With PBE+D3(BJ), we obtain for BiSbSe3 in No. 8 a distance from selenium to the closest atom in its first coordination shell of 2.657 Å and a longest Se bond length in the first coordination shell of 3.133 Å.
Calculations on SnGeSi in C2/m with SCAN yield a calculated energy band gap of 0.00 eV.